## I₂KNa in R3̄m, #166, neutral potassium vacancy (V_K), 28-site supercell, all Δμ = 0 relative to the elemental phases
DFT (PBEsol) results
E_f: 4.07 eV

## MoS₂Te₂W in P3m1, #156
rSCAN results
computed ε(lowest unoccupied) − ε(highest occupied): 0.000 eV